Task: estimate the PBE0-D3(BJ)//ωB97X-D3(BJ) result for gaseous GeF2Cl (name: chlorodifluorogermyl radical) (remark: not checked against measurements).
Answer: IP_vert 10.71 eV, IE_ad 9.45 eV, EA (vertical) 2.85 eV, adiabatic electron affinity EA_ad 3.70 eV and E(neutral) − E(anion) at the anion's equilibrium geometry 4.34 eV

Task: estimate the HSE06 ΔSCF on r²SCAN+rVV10 geometries result for a C atom (bonded to 3 H and Si; one of 3 alike) of intact adsorbed SiMe3Cl on hydroxylated m-HfO2(-111) with terminal and bridging OH coverages of 2.3 and 2.3 nm⁻² (coverage 0.76 per nm²) (remark: its lab check passed, but had no case like this; at best metastable, as a reacted form is lower).
Answer: BE(C 1s) relative to E_vac of the surface prior to adsorption (single-line experimental calibration) 289.57 eV

Task: estimate the r²SCAN + Boltzmann transport with a constant mean free path result for hexagonal MgRh6As4 (#187) (r2SCAN structure) (remark: this method missed its lab check; the bands' parts of the mean Hall coefficient nearly cancel, so unequal scattering could change even its sign).
Answer: apparent carrier density 1/(e·abs(⟨RH⟩)) at 295 K 2.02 ×10²² cm⁻³ and Hall mobility per nm of mean free path at 295 K 1.39 cm² V⁻¹ s⁻¹

Q: What does optB88-vdW//rev-vdW-DF2 give for atomic H adsorbed on Ru(0001) precovered with 5.0 H per nm² (1.59 nm² cell) (remark: the same calculation in rev-vdW-DF2 missed its lab check on clean surfaces)?
A: The reaction energy of formation from gaseous H2 is -0.53 eV.

Task: estimate the scalar-relativistic Hartree-Fock result for an isolated pair of neutral Cd and In atoms (lowest electronic state found, head-on collision, by centre-of-mass energy) (remark: not checked against measurements).
Answer: minimum interatomic separation R_min in a collision at 1 eV 2.462 angstrom, minimum interatomic separation R_min in a collision at 3 eV 2.157 angstrom, minimum interatomic separation R_min in a collision at 10 eV 1.817 angstrom, minimum interatomic separation R_min in a collision at 30 eV 1.529 angstrom, minimum interatomic separation R_min in a collision at 100 eV 1.243 angstrom and minimum interatomic separation R_min in a collision at 300 eV 0.979 angstrom

Q: What does ωB97M-V//ωB97X-D3(BJ) give for an intermediate in the gas-phase ligand metathesis WO2Cl2 + BH3 → WH(O)2Cl + BH2Cl (singlet, with both the old and the new bonds) (remark: not checked against measurements)?
A: The enthalpy minus the summed enthalpies of the isolated reactants, all at 298 K is -41.8 kJ/mol.

Task: estimate the r²SCAN+rVV10 result for a 4-atom Mo cluster on bare C54-TiSi2(001) (lowest form found, unreacted with the surface) (remark: this method missed its lab check; rests on an intact structure that is metastable against reacting with the surface; the thin slab distorts; the surface is metastable, as it has a lower form).
Answer: binding energy per atom relative to isolated adatoms (positive = bound) 0.86 eV, energy to remove one atom from the cluster as an isolated adatom 1.79 eV, E_f/atom, referenced to the bulk metal 1.26 eV, mean adsorption energy per atom relative to free atoms (positive = exothermic) 4.73 eV and E_2 + E_2 − EN (adsorbed clusters, N the total number of atoms) 1.88 eV

Task: estimate the RPBE//rev-vdW-DF2 result for hexagonal rhodium monoboride (remark: not checked against measurements).
Answer: formation enthalpy at 298 K including harmonic vibrational contributions -0.412 eV per atom